Formula  Symmetry  System  Theory  Remark  Result
gaseous SnCl2(PMe3)  -  name: dichloro(trimethylphosphine)tin  binary-encounter-Bethe (BEB) theory on G0W0 levels//ωB97X-D3(BJ)  not checked against measurements  E(σ_max) for electron-impact ionization 64 eV
titanium mononitride  #225  Sn in an interstitial position  RPBE on r2SCAN geometries  not checked against measurements; it pushes an atom of N off its site  E_sol(Sn) vs. bulk Sn 14.12 eV
amorphous MgSiO3  -  reaction Mg-O + NH3 → Mg-NH2 + H-O of one molecule with one Mg-O bond, at one 1.88 Å bond picked for a low product, with the attacked Mg bonded to 4 O, and the leaving O to 1 Si and 2 Mg at angles of 118° and 119° to the bond  transition-state theory on r2SCAN+rVV10  not checked against measurements; a learned potential made the glass; other bonds change too; the search is unsure in glasses with a metal; the attacked bond doesn't fully break; no tunnelling or back reaction  log10 of the first-order rate constant in s⁻¹ at 400 °C for a molecule adjacent to the bond -2.8; lg r at 400 °C (reaction frequency r per bond in s⁻¹, gas uptake equilibrated at 1 bar) -2.9; log10 of the first-order rate constant in s⁻¹ at 900 °C for a molecule adjacent to the bond 3.8; lg r at 900 °C (reaction frequency r per bond in s⁻¹, gas uptake equilibrated at 1 bar) 1.1
oxygen-vacancy–sulfur complex near the interface of o-Hf0.5Zr0.5O2(100) grown on a-SiO2  -  0.7 Å beyond interface 1, inside orthorhombic Hf0.5Zr0.5O2  HISS  one site in one model; not checked against measurements  E_b(S) at constant q = +1 (vs. free S atom, E_b > 0 means bound) 2.07 eV; E_b(S) at constant q = 0 (vs. free S atom, E_b > 0 means bound) 5.02 eV; binding energy (positive if bound) relative to a free S atom (Fermi level at the CBM of orthorhombic Hf0.5Zr0.5O2) 5.02 eV
a rearranged form of amorphous Al2O3 with OH, after adsorbing 1.8 HF per nm²  -  1.11 nm² cell  rev-vdW-DF2//r2SCAN+rVV10  a rebuilt layer, which a real surface needn't reach; one patch of a glass that a learned potential made  ΔV_vac relative to the unmodified surface, referenced to the bulk-like potential in the slab interior 0.43 eV
a single V adatom on bare AlN(10-10)  -  -  HSE06//r2SCAN+rVV10  the same calculation in r2SCAN+rVV10 missed its lab check on barriers; assumes that the spin changes freely along the path  hopping barrier along the easiest diffusion direction 0.415 eV; E_a for hopping along the second-fastest diffusion direction 1.726 eV
bare GaN(10-10)  -  O atom (bonded to 2 O) of intact adsorbed O3, coverage 1.01 per nm²  PBEsol ΔSCF on r2SCAN+rVV10 geometries  not checked against measurements; at best metastable, as a reacted form is lower; less sure, as electrons probably drifted into a level that the hole pulls down  ΔBE(O 1s) relative to the O atom bonded to 2 O atoms in O3(g) -8.84 eV
MgAl2O4 spinel  Fd-3m  interstitial Au, with the pure elements as reservoirs  r2SCAN with HSE06 band edges  a lower state may be missing; not checked against measurements  defect formation enthalpy with the Fermi energy at midgap 7.62 eV; energetically most favorable charge state, Fermi level halfway between VBM and CBM 1 e